Computed values

r2SCAN+SOC predicts that a neutral Pd-site vacancy (VPd) in monoclinic ScPdGa4 (P2_1/m) (24-atom supercell) has a density of states within about 0.4 eV of the Fermi energy of 0.316 states/eV per atom.

vdW-DF2 predicts that Mg substituting for In (site 3 of 3) in AgIn5 (P4/mmm) (1 in 20) has a density of states within about 0.4 eV of the Fermi energy of 0.443 states/eV per atom.

r2SCAN+D3(BJ) predicts that orthorhombic Pd10Sn2Te3Se (Amm2) has a density of states within about 0.4 eV of the Fermi energy of 0.408 states/eV per atom and an enthalpy of mixing ΔH_mix from the I4/mmm end members Pd5SnTe2 and Pd5SnSe2 of -0.242 meV atom⁻¹.

HSE06 predicts that a neutral Si interstitial (Si_i) in trigonal Y3AuAl3Si2 (P31m) (27-atom supercell) has a density of states within about 0.4 eV of the Fermi energy of 0.319 states/eV per atom.

r2SCAN gives Bi on the Pb site (BiPb) in rhombohedral Pb2TaRuO6 (R-3) (1 of 6 replaced) a density of states within about 0.4 eV of the Fermi energy of 0.296 states/eV per atom, a spin polarization ratio near the Fermi energy of -74.89 %, a total spin magnetic moment of the cell of 2 μ_B and a largest on-site spin moment of 0.531 μ_B.

PBEsol gives Mn on the Fe site (MnFe) (site 2 of 2) in rhombohedral CaFe2BiO6 (R3) (1 of 8 replaced) a density of states within about 0.4 eV of the Fermi energy of 0.423 states/eV per atom, a spin polarization ratio near the Fermi energy of -43.97 %, a total spin magnetic moment of the cell of 25.24 μ_B and a largest on-site spin moment of 2.728 μ_B.

r2SCAN predicts that a neutral H interstitial defect (H_i) in trigonal CsLiHgF6 (P312) (27-atom supercell) (remark: doubtful: the cells may differ in a second way, such as a distortion that only some of them made, so their differences needn't come from the stated change) has a density of states within about 0.4 eV of the Fermi energy of 0.405 states/eV per atom.

LDA gives a neutral Ru-site vacancy (VRu) in hexagonal MgRuAs (P-62m) (54-atom supercell) a density of states within about 0.4 eV of the Fermi energy of 0.516 states/eV per atom.

HSE06 predicts that Hg substituting for Ga in Ba2RuIrGa6 (Fm-3m) (1 in 24) has a density of states within about 0.4 eV of the Fermi energy of 0.346 states/eV per atom.

optB88-vdW gives Cd on the Ag site (CdAg) (next to 2 Ag, 4 Cu, 2 In and 3 Sn) in monoclinic Ag3Cu2InSn2 (Pm) (1 of 12 replaced) a density of states within about 0.4 eV of the Fermi energy of 0.326 states/eV per atom.

r2SCAN+rVV10 predicts that a neutral Cr-site vacancy (VCr) (14-fold site) in tetragonal Cr8N (P4_2/mnm) (36-atom supercell) (remark: doubtful: the cells may be in different spin or electronic states, so their differences needn't come from the stated change) has a density of states within about 0.4 eV of the Fermi energy of 0.238 states/eV per atom.

N12 gives Ta on the Au site (TaAu) in L12 Au3Cu (1 of 24 replaced) a density of states within about 0.4 eV of the Fermi energy of 0.376 states/eV per atom.

TASK predicts that orthorhombic Ti3SnN (Cmcm) has a density of states within about 0.4 eV of the Fermi energy of 0.558 states/eV per atom.

PBEsol predicts that a neutral Bi-site vacancy (VBi) in orthorhombic YGeBi (Cmcm) (30-atom supercell) (remark: doubtful) has a density of states within about 0.4 eV of the Fermi energy of 0.374 states/eV per atom.

WC predicts that tetragonal Ni6AgBi (P4/mmm) has a density of states within about 0.4 eV of the Fermi energy of 1.453 states/eV per atom, a spin polarization ratio near the Fermi energy of -16.92 % and a largest on-site spin moment of 0.171 μ_B.

SOGGA gives tetragonal Hf2ZrIr9 (P4/mmm) a density of states within about 0.4 eV of the Fermi energy of 0.716 states/eV per atom.

r2SCAN predicts that Pt substituting for Pd (site 1 of 2) in Pd2In (Pnma) (1 in 16) has a density of states within about 0.4 eV of the Fermi energy of 0.364 states/eV per atom.

HSE06 predicts that hexagonal Ti2Ir2SiGe (P-6m2) has a density of states within about 0.4 eV of the Fermi energy of 0.509 states/eV per atom, a G_VRH of 92.86 GPa, a modulus of elasticity (Hill average) of 245.2 GPa, an elastic constant C11 of 422.7 GPa, an elastic constant C12 of 248.2 GPa and an elastic constant C13 of 92.18 GPa.

r2SCAN predicts that B1 scandium monoselenide has a density of states within about 0.4 eV of the Fermi energy of 0.633 states/eV per atom.

HSE06 predicts that Zr on the Ta site (ZrTa) in tetragonal TaNbMo2 (P4/mmm) (1 of 8 replaced) has a density of states within about 0.4 eV of the Fermi energy of 0.630 states/eV per atom.

PBEsol gives Al on the Ge site (AlGe) (site 1 of 2) in tetragonal Y8Ge5Sn (I-4) (x_Al = 20%) a density of states within about 0.4 eV of the Fermi energy of 0.572 states/eV per atom.

HSE06 predicts that Bi on the Sn site (BiSn) (site 4 of 6) in monoclinic Sn2GeSi (Pm) (1 of 12 replaced) has a density of states within about 0.4 eV of the Fermi energy of 0.129 states/eV per atom.

PBEsol predicts that Ga on the Zn site (GaZn) in orthorhombic LaPdZn (Pnma) (1 of 8 replaced) has a density of states within about 0.4 eV of the Fermi energy of 0.633 states/eV per atom.

TM gives Ta substituting for Hf (site 1 of 3) in Hf3VS8 (P2/m) (1 in 6) a density of states within about 0.4 eV of the Fermi energy of 0.339 states/eV per atom, a spin polarization ratio near the Fermi energy of 57.64 %, a total spin magnetic moment of the cell of 2.353 μ_B and a largest on-site spin moment of 1.223 μ_B.